Simulation summary

compound & space group & case & method & result \\
\hline
Cd$_7$S$_4$Se$_3$ & R3m, #160 & - & PET-MAD-S 1.6+D3(BJ) (machine-learned potential) & formation energy from the elements -0.80 eV/atom \\
intermetallic TaW & Cmmm, #65 & - & LDA & volume per atom 16.2 A^3/atom \\
spinel Ni$_2$O$_4$Zn & - & - & r2SCAN & total magnetic moment per atom 0.29 Bohr magnetons per atom \\
Pd2Si & P-62m & at 7.5 GPa & PBEsol & electronic density of states near the Fermi level (within about 0.2 eV) 0.214 states/eV per atom \\